Compound; Symmetry; Method; Volume [Å³/atom]
ZrSn2Se6; R-3m; r2SCAN+rVV10; 26.2
tetragonal Mn2 Ru1 Sn1; #119; r2SCAN; 15.4